{"formula": "amorphous oxide with a metal composition of In:Ga:Zn = 2:1:1", "case": "O atom (bonded to 1 In, 1 Ga and 2 Zn at 1.92 to 2.14 Å), pristine structure from quench run 5", "xc": "DFT (r2SCAN)", "remark": "such values missed their lab check; a learned potential made the glass", "NQCC C_Q for ¹⁷O [MHz]": -3.36, "asymmetry ηQ of the quadrupole coupling tensor": 0.73}
{"formula": "low-density non-crystalline InGaZnO4 (mass density 5.53 g/cm³)", "case": "O atom (bonded to 1 In and 3 Zn; 2.82 Å from the defect) at an O vacancy holding one H (charge -1; as H on metal; the missing O was bonded to 1 In, 1 Ga and 2 Zn; nearest metals Zn at 1.9 Å, Ga at 1.9 Å, In at 2.3 Å, Zn at 2.4 Å and Ga at 3.5 Å)", "xc": "DFT (r2SCAN)", "remark": "such values missed their lab check; a learned potential made the glass; it may ionize in a larger cell; metals trap two of the electrons, and in HSE06 such forms are almost never as stable as charge +1", "NQCC C_Q for ¹⁷O [MHz]": 2.54, "asymmetry ηQ of the quadrupole coupling tensor": 0.37}
{"formula": "amorphous oxide with a metal composition of In:Ga:Zn = 1:1:2", "case": "O atom (bonded to 1 In, 1 Ga and 2 Zn; 3.54 Å from the defect) at an O vacancy holding one H (charge +1; as H on metal; the missing O was bonded to 2 In and 2 Zn; nearest metals Zn at 1.9 Å, In at 2.1 Å, In at 2.5 Å, Zn at 3.0 Å and Ga at 3.4 Å)", "xc": "LAK on r²SCAN geometries", "remark": "such values missed their lab check; a learned potential made the glass; the sign means little, as η is near 1", "NQCC C_Q for ¹⁷O [MHz]": -3.36}
{"formula": "amorphous In-Ga-Zn oxide (In:Ga:Zn = 4:1:1)", "case": "O atom (bonded to 2 In and 2 Zn; to 3 In without the defect; 3.58 Å from the defect) at interstitial H (charge +1; as a hydroxyl; nearest metals Zn at 2.2 Å, Zn at 2.3 Å, In at 2.7 Å, In at 2.7 Å and In at 2.8 Å)", "xc": "DFT (r2SCAN)", "remark": "such values missed their lab check; a learned potential made the glass; includes a lasting rearrangement of the glass; the sign means little, as η is near 1", "NQCC C_Q for ¹⁷O [MHz]": -3.34, "asymmetry ηQ of the quadrupole coupling tensor": 0.96}
{"formula": "a-InGaO (In:Ga = 1:5)", "case": "O atom (bonded to 1 In and 2 Ga; 3.70 Å from the defect) at an O vacancy holding one H (charge +1; as H on metal; the missing O was bonded to 1 In and 3 Ga; nearest metals Ga at 2.0 Å, In at 2.3 Å, Ga at 2.4 Å, Ga at 2.9 Å and In at 3.6 Å)", "xc": "LAK on r²SCAN geometries", "remark": "such values missed their lab check; a learned potential made the glass", "NQCC C_Q for ¹⁷O [MHz]": 5.52}
{"formula": "amorphous oxide with a metal composition of In:Ga:Zn = 1:3:2", "case": "O atom (bonded to 2 In and 2 Ga; 3.09 Å from the defect) at an O vacancy holding two H (charge 0; as two H on metals; the missing O was bonded to 1 In, 1 Ga and 2 Zn; nearest metals Zn at 1.7 Å, Ga at 1.9 Å, Zn at 2.3 Å, In at 2.4 Å and Zn at 3.5 Å)", "xc": "LAK on r²SCAN geometries", "remark": "such values missed their lab check; a learned potential made the glass", "NQCC C_Q for ¹⁷O [MHz]": 1.49}
{"formula": "amorphous In-Ga-Zn oxide (In:Ga:Zn = 1:4:1)", "case": "O atom (bonded to 3 Ga; to 1 In and 3 Ga without the defect; 3.28 Å from the defect) at an O vacancy (charge +2; the missing O was bonded to 1 In and 2 Ga; nearest metals Ga at 2.4 Å, In at 2.5 Å, Ga at 2.9 Å, Ga at 2.9 Å and Ga at 3.3 Å)", "xc": "DFT (r2SCAN)", "remark": "such values missed their lab check; a learned potential made the glass", "NQCC C_Q for ¹⁷O [MHz]": -3.22, "asymmetry ηQ of the quadrupole coupling tensor": 0.72}
{"formula": "amorphous oxide with a metal composition of In:Ga:Zn = 1:2:1", "case": "O atom (bonded to 3 In and 1 Zn; 2.78 Å from the defect) at interstitial H (charge -1; as a hydroxyl; nearest metals In at 2.5 Å, In at 2.6 Å, In at 2.6 Å, Ga at 2.9 Å and In at 3.0 Å)", "xc": "DFT (r2SCAN)", "remark": "such values missed their lab check; a learned potential made the glass; it may ionize in a larger cell; metals trap two of the electrons, and in HSE06 such forms are almost never as stable as charge +1; includes a lasting rearrangement of the glass", "NQCC C_Q for ¹⁷O [MHz]": 2.23, "asymmetry ηQ of the quadrupole coupling tensor": 0.88}